Simulation summary

Crystal; Case; Theory; Remark; ΔH(298 K) relative to separated reactants [kJ mol⁻¹]
reactant complex of the gas-phase oxidative addition CuCp + SiH2Cl2 → CuH(SiHCl2)Cp; 2S+1 = 1; PBE0-D3(BJ)//ωB97X-D3(BJ); not checked against measurements; -82.7
post-reaction complex for the gas-phase ligand metathesis GeCl3CH2CH3 + Zn(C2H5)2 → GeCl2(CH2CH3)2 + Zn(C2H5)Cl; 2S+1 = 1; PBE0-D3(BJ)//ωB97X-D3(BJ); not checked against measurements; -133.7
product complex of the gas-phase oxygen transfer Rh(EtCp) + N2O → RhO(EtCp) + N2; multiplicity = 3; PW6B95-D3(BJ)//ωB97X-D3(BJ); not checked against measurements; -233.9
the reactant complex of the gas-phase ligand exchange W((CH3)3CN)2(N(CH3)2)2 + BH3 → WH((CH3)3CN)2(N(CH3)2) + BH2N(CH3)2; singlet; PW6B95-D3(BJ)//ωB97X-D3(BJ); not checked against measurements; -172.8
reactant complex of the gas-phase ligand exchange NbH3Cp2 + AlCl3 → NbH3CpCl + AlCpCl2; 2S+1 = 1; ωB97M-V//ωB97X-D3(BJ); not checked against measurements; -129.7
reactant-side complex (gas-phase ligand exchange, Rh(CH2CHCH2)(CO)2 + In(CH3)3 → Rh(CH3)(CO)2 + In(CH2CHCH2)(CH3)2); 2S+1 = 1; PW6B95-D3(BJ)//ωB97X-D3(BJ); not checked against measurements; -48.5
product complex of the gas-phase protolysis Ta((CH3)3CN)(N(CH3)2)3 + (CH3)2NNH2 → Ta(CH3N(CH3)NH)((CH3)3CN)(N(CH3)2)2 + HN(CH3)2; 2S+1 = 1; r2SCAN-D4//ωB97X-D3(BJ); not checked against measurements; -67.9
pre-reaction complex of the gas-phase oxidative addition Pt(CH3)2(CO) + N2H4 → Pt(CH3)2(NH2)2(CO); 2S+1 = 1; PW6B95-D3(BJ)//ωB97X-D3(BJ); not checked against measurements; -107.7